| Compound | Space group | Theory | Remark | Result |
|---|---|---|---|---|
| Co-Ni-Cu-Ru compound Co4Ni6CuRu | I4/mmm | PBEsol | - | total magnetic moment per atom 0.96 μB per atom |
| strontium gold indium silicide Sr2Au4InSi3 | P-4m2 | SCAN | doubtful: it includes the strain energy of another functional's geometry | ΔE_f -0.64 eV/atom |